First-principles data

r²SCAN run on Be15Al4O21 (P31m, no. 157), point defect v(Al)× finished: vacancy-induced change in total magnetic moment = 3 Bohr magnetons
r²SCAN run on La2Mn2Ni15 (R-3m) finished: rigidity modulus = 73 GPa, Young's modulus = 188 GPa
r²SCAN+rVV10 run on BaSr2Mg6N6 (2-1-11) surface (P-31m, no. 162) finished: semilocal ionization energy = 2.79 eV, semi-local DFT electron affinity (EA) = 0.80 eV
r²SCAN run on LaWO4Cl (P21/c, no. 14) finished: cell volume per atom = 16.9 A^3/atom
r²SCAN run on CaAs2O6 (2-1-12) surface (P-31m, no. 162) finished: surface energy per unit area = 0.98 J/m²
PBEsol run on Pd4In3Sn (R3) finished: B0 = 131 GPa
HSE06 with spin-orbit coupling where it matters, at 300 K run on BiIn3O6 (Ia-3, no. 206), carriers: electrons finished: electron density-of-states effective mass (HSE06) = 1.07 m_e
r²SCAN+rVV10 run on CuInHfS4 (P4122, no. 91) finished: B0 = 88 GPa
HSE06 run on BaCaHfO4 (Pnma, no. 62) finished: E_form = -3.19 eV/atom
r²SCAN run on Ru2Ir3ZnAlSi3 (C2/m, no. 12) finished: E_form = -0.60 eV/atom
r²SCAN+rVV10 run on BaCHF2 (P-3, no. 147) finished: D_calc = 4.37 g/cm³, energy relative to competing phases = 27 meV atom⁻¹, cohesive energy Ec = 5.38 eV/atom
r²SCAN run on Ca2VO4 (201) surface (Pbam, no. 55) finished: valence band maximum below the vacuum level = 2.22 eV
r²SCAN run on TiV2Mn2 (101) surface (I4/mmm, no. 139) finished: work function = 3.84 eV
r²SCAN run on ZrPtAu (I4mm, no. 107) finished: rigidity modulus = 69 GPa, Young's modulus = 182 GPa
r²SCAN+U run on zinc metaborate (I-4, no. 82) finished: cell volume per atom = 8.3 A^3/atom
r²SCAN+rVV10 run on Li8HgCd3S8 (Cmm2) finished: B0 = 50 GPa
r²SCAN run on AgNb2Se4 (Pnnm) finished: cell volume per atom = 21.9 A^3/atom
r²SCAN run on beryllium selenide (Pmmn, no. 59) finished: total magnetic moment per atom = 0.00 μB/atom
r²SCAN run on CaNd2Ga2O7 (001) surface (Cc, no. 9) finished: surface energy per unit area = 1.28 J/m²
r²SCAN+U+rVV10 run on BaNi3Co2O10 (C2/m, no. 12) finished: rigidity modulus = 45 GPa, Young's modulus = 116 GPa
r²SCAN+rVV10 run on MgHg4S5 (I-4, no. 82) finished: D_calc = 6.58 g/cm³, energy relative to competing phases = 51 meV atom⁻¹, cohesive energy Ec = 2.50 eV/atom
HSE06 run on CsNb3O8 (Pmmn, no. 59) finished: theoretical lowest direct bandgap = 4.44 eV, theoretical Eg (with SOC) = 4.15 eV, D_calc = 4.43 g/cm³, energy relative to competing phases = -16 meV atom⁻¹
r²SCAN+U run on VWO5 (P-1, no. 2) finished: rigidity modulus = 56 GPa, Young's modulus = 148 GPa
r²SCAN+rVV10 run on GaAlTe2 (Cm, no. 8), spin polarization neglected finished: E_form = -0.43 eV/atom
an optimally tuned hybrid with spin-orbit coupling run on CdSc2SeS3 (R-3m, no. 166) finished: theoretical E_gap = 2.20 eV
r²SCAN+rVV10 run on TlSr2Cl5 (110) surface (P21/c, no. 14) finished: surface energy per unit area = 0.37 J/m²
r²SCAN+rVV10 run on CuPS3 (P42/mnm, no. 136) finished: D_calc = 2.46 g/cm³, energy relative to competing phases = 173 meV atom⁻¹, cohesive energy Ec = 3.51 eV/atom
the study of a defect (r²SCAN, against HSE06's band edges) run on chalcopyrite BeSiP2, point defect H(i) finished: defect formation energy at mid-gap under the most favorable growth conditions = 1.87 eV
a hydrogen-like model (on r²SCAN's band mass) run on Na3Cd2SbO6 (C2/c, no. 15), point defect H(i) (remark: a hydrogen-like estimate) finished: min(ET − EV, EC − ET) for the deepest defect level in DD-RSH-CAM = 0.04 eV, interstitial H donor level below the CBM (DD-RSH-CAM) = 0.04 eV
B3LYP run on LiCu15InB15S32 (P1) finished: total magnetic moment per atom = 0.00 μB/atom
r²SCAN run on Li5Ti10B24 (P6/mmm, no. 191) finished: cell volume per atom = 9.9 A^3/atom
derived from HSE06, and from the study of self-trapping (r²SCAN, with the carrier's self-interaction removed), with any spin-orbit correction run on Ba4Ce4O11(O2) (Pm, no. 6) finished: theoretical energy gap, corrected for any spin-orbit coupling, minus the depth of the self-trapped hole (STH) state measured from the VBM = 2.20 eV